- Sc₂DyK₃O₆ (P6₃/mcm): r²SCAN for the defects, against the other code's G0W0 band edges p-type pinning level above the G0W0 valence band edge 1.05 eV, n-type Fermi-level limit below the G₀W₀ conduction band edge 1.82 eV